- baddeleyite-type hafnium(IV) oxide, substitutional Se impurity at the O site (SeO), on the O site with 3 Hf neighbours at a mean 2.08 Å, net spin 0 μB at charge +2 and 1 μB at charge +1: HSE06 (remark: it has rearranged away from the named sites; one charge is never the lowest (negative U)) (2+/+) charge transition level above the VBM 2.56 eV, (2+/+) charge transition level below the CBM 3.16 eV
- wurtzite beryllium monoxide [P63mc, No. 186], Ru interstitial (Ru_i): r2SCAN with HSE06 band edges (remark: a lower state may be missing; less sure for a partly filled d or f shell; an unsure finite-size correction; the host's gap may be too narrow) (3+/2+) charge transition level above the VBM 1.84 eV, (3+/2+) charge transition level below the CBM 7.72 eV, (2+/+) charge transition level above the VBM 5.38 eV, (2+/+) charge transition level below the CBM 4.19 eV, (2-/4-) charge transition level above the VBM 8.65 eV, (2-/4-) charge transition level below the CBM 0.92 eV
- corundum-type gallium sesquioxide, P interstitial (P_i): DD-RSH-CAM (remark: a lower state may be missing; the host's gap may be too wide; this method missed its lab check) (3+/+) charge transition level above the VBM 4.94 eV, (3+/+) charge transition level below the CBM 0.96 eV, (+/-) charge transition level above the VBM 5.63 eV, (+/-) charge transition level below the CBM 0.28 eV
- O on S's site beside O on S's site in the same plane in free-standing monolayer 2H-MoS2: HSE06 (remark: depends on the cell's size; such values missed their lab check) (+/0) charge transition level above the VBM -0.21 eV, (+/0) charge transition level below the CBM 2.44 eV, (+1/0) transition level referenced to vacuum -6.59 eV
- MgO [Fm-3m], P on O's site, net spin 1 μB at charge +4 and 0 μB at charge +3: DD-r2SCAN (remark: it has rearranged away from the named sites; one charge is never the lowest (negative U); an unsure charge correction) (4+/3+) charge transition level above the VBM 2.37 eV, (4+/3+) charge transition level below the CBM 6.25 eV
- β-Si3N4 [P63/m], interstitial Ta: DD-RSH-CAM (remark: a lower state may be missing; spin-orbit coupling matters here, and is left out; less sure for a partly filled d or f shell; a charge may not be stable; the carriers may be the host's own; this method missed its lab check) (4+/3+) charge transition level above the VBM 0.23 eV, (4+/3+) charge transition level below the CBM 6.65 eV
- Ge on W's site in free-standing monolayer 2H-WS2: r2SCAN+rVV10 (remark: such values missed their lab check) (-/2-) charge transition level above the VBM 1.94 eV, (-/2-) charge transition level below the CBM 0.04 eV, (-1/-2) transition level referenced to vacuum -4.01 eV
- wurtzite aluminium nitride [P63mc, No. 186], substitutional C impurity at the Al site (CAl), in its lowest form at each charge: HSE06 (remark: not checked against measurements) (+/0) charge transition level above the VBM 3.93 eV, pressure coefficient of the (+1/0) transition level relative to the valence band maximum 39 meV/GPa, d(EC − ET)/dp, +1/0 level 4 meV/GPa
- diamond cubic Si [Fd-3m], interstitial Tc, net spin 0 μB at charge +1 and 1 μB at charge 0: HSE06 (+/0) charge transition level above the VBM 0.62 eV, (+/0) charge transition level below the CBM 0.52 eV
- substitutional defect Sb_Mo in an unsupported 2H-MoTe2 sheet one monolayer thick: HSE06 (remark: the defect holds the carrier little better than the perfect sheet does; such values missed their lab check) (-/2-) charge transition level above the VBM 1.65 eV, (-/2-) charge transition level below the CBM -0.08 eV, (-1/-2) transition level referenced to vacuum -3.57 eV
- zinc-blende SiGe [F-43m], Se on Si's site, an ordered alloy, in its lowest form at each charge: r²SCAN (remark: not checked against measurements) (+/0) charge transition level above the VBM 0.48 eV, pressure coefficient of the (+1/0) transition level relative to the valence band maximum -2 meV/GPa, d(EC − ET)/dp, +1/0 level -15 meV/GPa
- Ge4Se3S [P-1, No. 2], substitutional Zr impurity at the Ge site (ZrGe), an ordered alloy, on the 2i site with 1 S + 2 Se neighbours at a mean 2.53 Å: DD-RSH-CAM (remark: a lower state may be missing; less sure for a partly filled d or f shell) (2+/+) charge transition level above the VBM 0.53 eV, (2+/+) charge transition level below the CBM 0.89 eV, (+/0) charge transition level above the VBM 1.16 eV, (+/0) charge transition level below the CBM 0.25 eV